{"formula": "silver", "sg": "Fm3̄m", "case": "bound vacancy–chlorine pair, vacancies in equilibrium, under 1 bar of Cl2, if no compound forms", "xc": "PBEsol on rescaled r2SCAN geometries", "remark": "not checked against measurements", "base-10 logarithm of the solid solubility of chlorine at 100 °C in atoms per matrix atom": -5.6, "base-10 logarithm of the solid solubility of chlorine at 400 °C in atoms per matrix atom": -4.6, "base-10 logarithm of the solid solubility of chlorine at 800 °C in atoms per matrix atom": -4.1}
{"formula": "the aqueous equilibrium [Sb(H3SiO4)(OH)2] + H2O ⇌ [Sb(H2SiO4)(OH)2(H2O)]⁻ + H⁺", "case": "ligand, in any protonation state: silicate", "xc": "ωB97M-V/SMD//B3LYP-D4 with 12 explicit outer waters plus a DLPNO-CCSD(T) correction found without them", "remark": "the same calculation in ωB97M-V/SMD missed its lab check; the method's mean absolute error on like measurements is 1.9 log units", "acid dissociation exponent at 25 °C": 11.2}
{"formula": "titanium trialuminide", "sg": "I4/mmm", "case": "unsupported (001) film with a thickness of 3.21 nm, made, D022 structure, 15 atomic layers, both faces Al-terminated, 300 K, current along [010]", "xc": "RPBE on rescaled r2SCAN geometries", "remark": "not checked against measurements", "width-normalized ballistic conductance at ΔEF = -0.2 eV [G₀/nm]": 20.2, "width-normalized ballistic conductance at ΔEF = -0.1 eV [G₀/nm]": 17.6, "width-normalized ballistic conductance at ΔEF = +0.1 eV [G₀/nm]": 16.2, "width-normalized ballistic conductance at ΔEF = +0.2 eV [G₀/nm]": 15.6}
{"formula": "P incorporated on an interfacial Ru lattice site in a commensurate RuAl(110)/Ti(0001) heterostructure", "case": "substituting on the most open Ru site, one solute atom per 1.26 nm², matched at 10:18 surface cells, rotated by 5.3°, Ti strained by -2.2% and -4.2%", "xc": "r2SCAN meta-GGA", "remark": "not checked against measurements; an idealized interface, with no sites tried inside the Ti", "E_seg relative to a substitutional site in bulk RuAl (negative if bound) [eV]": -0.18}
{"formula": "reactant complex of the gas-phase silylation Cu(dmap)2 + SiH2Cl2 → Cu(SiHCl2)(dmap) + Hdmap", "case": "doublet; Hdmap: 1-dimethylamino-2-propanol, dmap: 1-dimethylamino-2-propoxide", "xc": "ωB97X-D3(BJ)", "distance between the Cu and O atoms whose bond is broken in the reaction [Å]": 2.00, "bond order (Mayer) of the Cu–O bond broken on going from reactants to products": 0.85, "distance between the H and Si atoms whose bond is broken in the reaction [Å]": 1.47, "bond order (Mayer) of the H–Si bond broken on going from reactants to products": 0.95, "r_Cu–Si (bond formed during the reaction) [Å]": 3.24, "Mayer bond order (MBO) of the Cu–Si bond created during the reaction": 0.02}
{"formula": "gallium nitride", "case": "Fe on the Ga site complexed with a F interstitial, net spin 4 μB at charge 0 and 5 μB at charge -1", "xc": "r2SCAN meta-GGA", "remark": "the same atoms are lower as another defect; such energies were too low in their lab check", "Eem^vert (e⁻ capture, initial q = 0) [eV]": 0.74, "vertical optical transition energy for electron ionization at q = -1 [eV]": 1.95, "vertical emission energy for radiative hole capture at charge state -1 [eV]": 0.41, "vertical absorption energy for exciting a valence band electron to the defect at charge 0 [eV]": 1.62}
{"formula": "solid Ru(C5Me5)(CO)2Cl", "case": "molecular crystal, space group P-1, 2 formula units per primitive cell, an ordered model of a disordered crystal", "xc": "rev-vdW-DF2", "remark": "this method missed its lab check on differences between like compounds; this functional's sublimation energies depend on the pseudopotentials", "sublimation energy excluding zero-point and thermal contributions [kJ mol⁻¹]": 117.0, "enthalpy change on sublimation at 298 K [kJ mol⁻¹]": 111.9, "energy required to separate the crystal into isolated molecules frozen at their crystal geometry [kJ mol⁻¹]": 120.5, "single-molecule energy change on optimisation in vacuo from the solid-state geometry [kJ mol⁻¹]": -3.5}
{"formula": "gallium phosphide", "case": "Cd on the Ga site complexed with Cd on the Ga site, charge -1, spin 1/2, about C2v symmetry, nucleus: P with 2 Ga at 2.30 Å and 2 Cd at 2.52 Å, with the most spin", "xc": "HSE06 hybrid DFT", "Voronoi spin population of the atom [electrons]": 0.345, "s-orbital spin population in the atom's PAW sphere [electrons]": 0.007, "atomic p spin population ρp (PAW sphere) [electrons]": 0.198}
{"formula": "hydrogen interstitial (H_i) in a-In-Ga-Mg-O with In:Ga:Mg = 1:1:1", "case": "154-atom sample no. 2, Fermi level at the conduction band minimum, against ½H2", "xc": "HSE06 (relaxed in HSE06)", "remark": "a learned potential made the glass; the activation energy is too high, to judge by measurements on In-Ga-Zn oxides", "ΔEf(min) + ΔEm(long-range) for charge state +1 [eV]": 0.64}
{"formula": "a-SiOₓ (x = 1.75, Si₄₀O₇₀ model)", "case": "one HF molecule, at one cell's bottleneck, in a ring of 7 Si and 5 O atoms, centred 2 Å from the nearest atom of the undisturbed glass, closest contact H to O 1.42 Å, at the transition state", "xc": "r2SCAN+rVV10", "remark": "the glass is a bond-switching model", "highest harmonic eigenfrequency of the guest with the glass immobilised [cm-1]": 3010, "2nd highest harmonic frequency of the guest (host atoms fixed) [cm-1]": 980, "3rd largest harmonic wavenumber of the guest species with the host immobilized [cm-1]": 790, "4th highest guest harmonic frequency in the frozen-host approximation [cm-1]": 390, "5th highest guest harmonic frequency in the frozen-host approximation [cm-1]": 200}
{"formula": "ruthenium aluminide", "sg": "Pm3̄m", "case": "randomly distributed substitutional Pd on Ru sites, 11.8 per 100 lattice sites, or 24% of the Ru sites", "xc": "GGA-PBEsol", "crystal density [g/cc]": 8.06, "volume change relative to the perfect crystal with the same number of lattice sites (uncertainty at least 0.5 percentage points) [%]": 1.0}
{"formula": "reactant complex of the gas-phase protolysis Mo(N(CH3)2)4 + CH3CH(CH3)OH → Mo(CH3CH(CH3)O)(N(CH3)2)3 + HN(CH3)2", "case": "singlet", "xc": "ωB97X-D3(BJ)", "entropy change from the isolated reactants at 298 K and 1 bar [J/(mol K)]": -161.8, "Σq_Hirshfeld (atoms of reactant 1) [e]": 0.06}
{"formula": "beta-silicon nitride", "case": "vanadium on the Si site, charge -1, spin 1, about Cs symmetry, nucleus: Si with 4 N at 1.68 to 1.74 Å, 3.07 Å from the atom with the most spin", "xc": "r2SCAN on HSE06 geometries", "Voronoi spin population of the atom [electrons]": 0.007}
{"formula": "monoclinic gallium(III) oxide", "case": "C on the O site, on the 4i site with 3 Ga neighbours at a mean 1.87 Å", "xc": "r2SCAN meta-GGA", "number of unpaired spins in charge state +6": 0.0}
{"formula": "the aqueous reaction Si(CH3)2(OSiH3)(CH2CH2CF3) + H3PO4 → Si(CH3)2(CH2CH2CF3)(OP(O)(OH)2) + SiH3(OH)", "case": "undissociated molecules at 1 mol/L in pure water, no explicit solvent", "xc": "PBE0-D3(BJ)/SMD//B3LYP-D4", "remark": "checked against only a few measurements", "change in Gibbs energy on reaction at 25 °C [kJ mol⁻¹]": 3.7}
{"formula": "K on W's site in amorphous W36Si14N50", "case": "mean over sites", "xc": "r2SCAN meta-GGA", "remark": "not checked against measurements; a learned potential made the glass; the glass settled further at some sites; only 1 site gave a value; sites were chosen for an easy hop of the host's atom", "migration energy for exchange with a neighbouring W vacancy [eV]": 0.34}